Zr4PtAg (P4/mmm) was studied in PET-MAD-S 1.6 (machine-learned potential), where its Voigt–Reuss–Hill shear modulus equals 38.96 GPa, its Young's modulus (Voigt–Reuss–Hill average) equals 103.8 GPa, its elastic stiffness constant C11 equals 145.8 GPa, its elastic stiffness constant C12 equals 92.21 GPa, its elastic stiffness constant C13 equals 85.99 GPa and its elastic stiffness constant C33 equals 117.3 GPa.
A (110)-oriented surface of HfZrCoNi (Amm2) (5.0 Å film) was studied in DFT-r2SCAN, where its specific surface energy equals 1.88 J/m^2.
A (110)-oriented surface of FrTlCl₃ (Fm3̄m) (7.8 Å film) was studied in HISS, where its EA equals 4.01 eV.
The (10-10) surface of β-Nb2C (P-31m) (6.2 Å film) was studied in r²SCAN+SOC, where its density of states within about 0.2 eV of the Fermi energy equals 0.498 states/eV per atom.
The (001) surface of SrMgGe (Pnma) (4.2 Å film) was studied in DFT-HSE06, where its specific surface energy equals 0.62 J/m^2.
A Ti_Bi center (site 2 of 2) in CuBi₄Te₇ (P3̄m1) (1 in 12) was studied in r²SCAN+D3(BJ), where its lattice parameter a equals 4.281 Å, its c-axis length equals 23.70 Å, its mean dopant–neighbour distance over the 6 closest atoms equals 2.831 Å and its change in average atomic volume equals -2.292 %.
Pb substituting for Tl (site 1 of 2) in RbLaTl2I6 (R3) (1 in 6) was studied in DFT-HSE06, where its computed largest energy gap near the Fermi level equals 2.691 eV, its computed HOMO-LUMO energy gap ΔEHL equals 0.742 eV, its total magnetic moment per cell equals 1 μB and its largest local magnetic moment (spin contribution) equals 0.362 μB.
A (112̄0)-cut slab of Ca₂LaAg₂Ge₂ (about 11 Å thick (on the ordered crystal's own axes), with Cu for the outermost Ag) was studied in DFT-r2SCAN, where its computed energy band gap equals 0.00 eV.
A neutral Se vacancy (4-fold site) in Co4InSe8 (F-43m) (26-atom cell) was studied in rMS-RPBEl, where its density of states within about 0.4 eV of the Fermi energy equals 0.507 states/eV per atom.
Within optB88-vdW, an As_S center (site 3 of 3) in Hg₆S₅Te (C2) (1 in 15) (remark: doubtful: it includes the strain energy of another functional's geometry) is found to have a ΔE_sub of 1.39 eV.
Within DFT-HSE06, Pt substituting for Al in AgAlO2 (P63/mmc) (12.5% Pt) (remark: doubtful) is found to have a total magnetic moment per cell of 0.500 μB and a largest local magnetic moment (spin contribution) of 0.270 μB.
A (311)-oriented surface of L12 Fe₃Ge (5.4 Å film) was studied in DFT-r2SCAN, where its WF equals 4.30 eV.